Computed values

As measured, RuSi2 (phase not stated) has a formation enthalpy of -16 kcal/mol, or -0.231 eV/atom (298 K). OFR2 predicts that RuSi2 (space group P4/mmm, no. 123) has a formation energy of -0.38 eV per atom.
PET-OMat-S (machine-learned potential) gives Pd2PtNiSi4 (space group Amm2, no. 38) a formation energy of -0.48 eV per atom.
r2SCAN meta-GGA predicts that CaCoS2O8 (space group C2/m, no. 12) (uniaxial strain ε = +1% along [100]) has a largest spin moment on one atom of 2.731 μB, an energy relative to the unstrained cell of 0.105 meV/atom and a uniaxial stress, positive in tension of 0.726 GPa.
vdW-DF3-opt2 gives In4NAs3 (space group Pmm2) a computed band gap of 0.00 eV.
GGA-PBEsol predicts that CsKGe2Bi2 (space group P3m1, no. 156) has a bulk modulus of 25 GPa.
MS1 gives PdCu (space group Pmmn, no. 59) (with the lattice vectors of PdAg) a mean Fermi velocity of 3.720 10⁵ m/s.
rVV10 predicts that C7H5NO5 (space group P-1) (+0.8% biaxial strain in the (100) plane) (remark: doubtful) has a mean electron effective mass of 3.51 electron masses.
DFT-LDA predicts that Mn2GeAl (space group P4/mmm) has a net magnetic moment of 0.59 μB per atom.